| crystal | symmetry | functional | remark | result |
|---|---|---|---|---|
| CaCuNiTe3 | P3 | r²SCAN | the magnetic order is undecided | largest atomic magnetic moment 0.71 Bohr magnetons; μ_0M_s 0.01 T; spin polarization ratio at the Fermi energy (absolute value) 10 % |
| monoclinic BaTi5Al3 | P21/m | r²SCAN | - | largest atomic magnetic moment 0.81 Bohr magnetons; μ_0M_s 0.00 T; spin polarization ratio at the Fermi energy (absolute value) 0.00 %; energetic preference for ferromagnetism over the lowest-lying alternative ordering -10 meV per magnetic atom |
| rhombohedral Y4Co3MnO14 | R-3m | r2SCAN+U | the magnetic order is undecided | largest atomic magnetic moment 2.67 Bohr magnetons; μ_0M_s 0.19 T; energetic preference for ferromagnetism over the lowest-lying alternative ordering -4 meV per magnetic atom |
| tetragonal Fe6NiRh4Ga | I-4m2 | r²SCAN | - | largest atomic magnetic moment 3.41 Bohr magnetons; μ_0M_s 1.70 T; spin polarization ratio at the Fermi energy (absolute value) 49 %; energetic preference for ferromagnetism over the lowest-lying alternative ordering 51 meV per magnetic atom |
| orthorhombic BaY3Si2 | Pbcm | r²SCAN | the magnetic order is undecided | largest atomic magnetic moment 0.24 Bohr magnetons; μ_0M_s 0.00 T; spin polarization ratio at the Fermi energy (absolute value) 1 %; energetic preference for ferromagnetism over the lowest-lying alternative ordering -15 meV per magnetic atom |
| orthorhombic Ti3VN4 | Cmmm | r²SCAN | - | largest atomic magnetic moment 1.44 Bohr magnetons; μ_0M_s 0.00 T; spin polarization ratio at the Fermi energy (absolute value) 0.00 %; energetic preference for ferromagnetism over the lowest-lying alternative ordering -79 meV per magnetic atom |
| TiNb2O4 | Cm | r2SCAN+U | - | largest atomic magnetic moment 0.73 Bohr magnetons; μ_0M_s 0.02 T; spin polarization ratio at the Fermi energy (absolute value) 5 %; energetic preference for ferromagnetism over the lowest-lying alternative ordering -15 meV per magnetic atom |
| FeScSe3 | Cmme | r2SCAN+rVV10 | - | largest atomic magnetic moment 3.23 Bohr magnetons; μ_0M_s 0.00 T; energetic preference for ferromagnetism over the lowest-lying alternative ordering -413.8 meV per magnetic atom |